Computed values

Task: estimate the r2SCAN+rVV10//rev-vdW-DF2 result for CHCHCHC on the (100) surface of rhodium (remark: the same calculation in rev-vdW-DF2 missed its lab check).
Answer: formation energy relative to CH4(g) and H2(g) 3.70 eV

Q: What does transition-state theory on PBEsol give for a single tantalum adatom on titanium (0001) subjected to 3% in-plane biaxial compression (remark: not checked against measurements; the program warned about an electronic state; the clean slab's structure differs between functionals)?
A: The jump rate per path along the easiest diffusion direction at 25 °C is 7.6e+09 s⁻¹ and the jump rate per path along the easiest diffusion direction at 100 °C is 2e+10 s⁻¹.

Q: What does HSE06 on HSE06+D3(BJ) geometries give for an O atom (bonded to 1 O at 1.46 Å and 3 Hf at 2.09 to 2.29 Å; 1.5 Å from the defect's centre; 2.4 Å into the amorphous HfO2 from the interface) at an O dangling bond (backed by three Hf) (charge +1; 1.5 Å into the amorphous HfO2 from the interface) in a stack of HfO2 (amorphous) on WS2 (monolayer) (remark: one small model of the interface; the defect has rebonded away from its first site)?
A: The IAO partial charge on O in the ground state is -0.42 e.

Task: estimate the r2SCAN+rVV10//rev-vdW-DF2 result for OH* on Ir(211) with C5H5 preadsorbed at 1.6 nm⁻² (1.82 nm² cell) (remark: the same calculation in rev-vdW-DF2 missed its lab check on clean surfaces; the clean surface's cell may differ in width).
Answer: adsorption energy difference from the bare surface (positive if weaker) 0.11 eV

Task: estimate the RPBE result for interstitial Cu at the Σ7 (21-30) twin boundary in WC-type TaN (one solute atom per 0.90 nm²) (remark: not checked against measurements; it's nearly two separate defects in one place; the fracture surfaces are metastable; the cut leaves faces that lie above the crystal's plain ones).
Answer: solute-induced change in the work of separation per solute atom in the Rice-Wang model, lowest-energy site on either fracture surface (negative = embrittling) -2.12 eV

Q: What does PBEsol give for the band of the antisymmetric Hf-O stretch of O bonded to two Hf (one mode per cell) at the reacting site after the step HfCl3* → HfCl2* + Cl* (earlier: HfCl4 dissociates at its bond to Cl) on HfO2(-111) (monoclinic, clean surface) (1.3 nm² cell) (remark: the product may have lower forms)?
A: The average length of the stretching bonds is 1.939 angstrom.

Q: What does PBEsol on r2SCAN+rVV10 geometries give for Nd-substituted BaTiO3 perovskite (2 Nd replacing Ba, 1 Ba vacancy, 8-f.u. cell) (lowest arrangement found, stress-free, space group P4mm, pseudocubic axes a ≤ b ≤ c) (remark: not checked against measurements)?
A: The average BEC of Ba along a is 2.76 e, the bb component of the Born effective charge tensor averaged over Ba sites is 2.76 e, the Born effective charge along c averaged over all Ba ions is 2.80 e, the average BEC of Nd along a is 4.10 e, the bb component of the Born effective charge tensor averaged over Nd sites is 4.10 e and the Born effective charge along c averaged over all Nd ions is 4.27 e.

Q: What does ωB97M-V/SMD//B3LYP-D4 give for the intermediate in the aqueous cleavage of the Ge-O bond of Ge(OH)3-OGe(OH)3 (a cluster model of GeO2) by water (1 further explicit water, in pure water, associative path; at this point: adduct)?
A: The WBI of the Ge–O bond to the leaving group is 0.69, the IAO partial charge of the central Ge is 1.74 e and the IAO charge on the leaving O is -0.94 e.

Q: What does RPBE at r2SCAN's lattice give for the V_Al–N_O center in theta-alumina (charge 0, at a 3-fold site of O, Cs symmetry, local vibrational mode: the only one, mainly a stretch of O-N) (remark: its lab check passed, but had no case like this)?
A: The harmonic vibrational wavenumber is 1324 cm-1.

Task: estimate the scalar-relativistic r2SCAN result for an isolated pair of neutral Os and Hg atoms (lowest electronic state found, head-on collision, by centre-of-mass energy) (remark: not checked against measurements).
Answer: turning-point distance for a collision energy of 300 eV 1.027 angstrom, turning-point distance for a collision energy of 1000 eV 0.785 angstrom and turning-point distance for a collision energy of 3000 eV 0.592 angstrom

Task: estimate the r2SCAN result for a Ga atom (bonded to 5 O; to 4 O without the defect; 2.54 Å from the defect) at interstitial H (charge -1; as a hydroxyl; nearest metals Ga at 2.5 Å, In at 2.6 Å, In at 2.7 Å, In at 3.0 Å and In at 3.2 Å) in amorphous In-Ga-Zn oxide (In:Ga:Zn = 2:3:1) (remark: not checked against measurements; a learned potential made the glass; it may ionize in a larger cell; metals trap two of the electrons, and in HSE06 such forms are almost never as stable as charge +1; without the cell's charged background, about 0.2 eV higher per unit of positive charge; with the core hole its sign may differ).
Answer: initial-state Ga 1s binding energy relative to the average for gallium in the defect-free film -0.13 eV and Ga 1s binding energy shift without final-state effects, relative to the same atom in the absence of the defect 0.01 eV

Q: What does HSE06 give for C on Si's site near the interface of pseudomorphic Si0.75Ge0.25 on Si(001) (2.0 Å into the Si from interface 1, at a site bonded to 4 Si) (remark: one site in one model)?
A: The spin-only total magnetic moment of the supercell, charge state 0 is 0.00 μB, the shortest bond length of the C atom, to Si, charge state 0 is 2.002 angstrom and the IAO charge on the carbon atom (q = 0) is -0.82 e.